Calculated properties

With r²SCAN+U, we obtain for the strontium manganese oxide Sr4MnO6 (R-3c) a magnetic moment of 0.0 μB/atom.
With r2SCAN, we obtain for a (10-12) slab of vanadium nitride VN (P6_3/mmc) a surface energy of 3.0 J/m2.
Calculations on InTaO2 (P63/mmc) with r2SCAN yield a density of 9.66 g/cm³, an energy above competing phases of 238 meV/atom, a cohesive energy of 5.94 eV/atom and a states at Fermi level of 0.28 per eV per atom.
With r2SCAN, we obtain for Sc2Zr2O7 (Amm2) a density of 4.96 g/cm³, an energy above competing phases of 95 meV/atom and a cohesive energy of 7.27 eV/atom.
Calculations on Ag6Sn (P3) (no spin) with r2SCAN yield a formation energy of 0.0 eV/atom.
Calculations on Bi1 Ni2 Si2 Ti1 (P6_3/mmc) with r2SCAN yield a volume of 16 Å³/atom.
With r2SCAN, we obtain for Ba1 Sb1 Te4 Zn1 (P2_1/c) a density of 5.56 g/cm³, an energy above competing phases of 36 meV/atom and a cohesive energy of 2.95 eV/atom.
Calculations on TaW2 (Fd-3m) with r2SCAN yield a formation energy of 0.1 eV/atom.
With r2SCAN, we obtain for Ti3Ni4Bi4 (I-42m) a magnetic moment of 0.0 μB/atom.
With r²SCAN+rVV10, we obtain for the molybdenum nickel zinc phosphide MoNi2ZnP3 (P2_1/m) a magnetic moment of 0.0 μB/atom.
Calculations on the K1 N1 Se2 V2 (001) surface (P4/mmm) with r2SCAN yield a work function of 1.4 eV.
With r2SCAN, we obtain for BaY2O4 (Fd-3m) a formation energy of -3.6 eV/atom.
With r2SCAN, we obtain for a (116) slab of Mn4RuIr2Ga intermetallic (I-4m2) a surface energy of 2.0 J/m2.
With r2SCAN, we obtain for Ca9 N2 Sb2 Si1 (P-3m1) a volume of 25 Å³/atom.
Calculations on the copper gallium oxide CuGa2O4 (I4_1/amd) with r²SCAN+U yield a bulk modulus of 188 GPa.
Calculations on a (102) slab of mercury gallium tin arsenide HgGa2SnAs4 (I-4) with r²SCAN+rVV10 yield a surface energy of 0.7 J/m2.
Calculations on the (112) surface of BaMn2N2 (I4/mmm) with r2SCAN yield a surface energy of 1.0 J/m2.
With r²SCAN+rVV10, we obtain for the chromium tin selenide Cr2SnSe5 (Cmc2_1) a density of 5.70 g/cm³, an energy above competing phases of 8 meV/atom and a cohesive energy of 3.74 eV/atom.
Calculations on Br1 Co1 I1 (I2_12_12_1) with r²SCAN+U yield a largest atomic moment of 2.57 μB, a magnetisation of 0.00 T and a lead of parallel spins over the best other order of -26 meV per magnetic atom.
Calculations on the bismuth ruthenium tantalum oxide BiRuTaO7 (Pnma) with r²SCAN+rVV10 yield a computed least direct gap of 0.56 eV.
Calculations on the calcium vanadium oxide Ca2VO4 (Cmce) with r²SCAN+U yield a bulk modulus of 156 GPa.
Calculations on PdCu2Bi intermetallic (Fm-3m) with r²SCAN+rVV10 yield a magnetic moment of 0.0 μB/atom.
Calculations on ScSi (Amm2) with r2SCAN yield a volume of 19 Å³/atom.
With r²SCAN+rVV10, we obtain for the copper iron tungsten sulfide Cu2Fe2WS5 (P2_1/c) a largest atomic moment of 3.20 μB, a magnetisation of 0.00 T, a size of the spin polarisation at Fermi level of 0.00 % and a lead of parallel spins over the best other order of -145 meV per magnetic atom.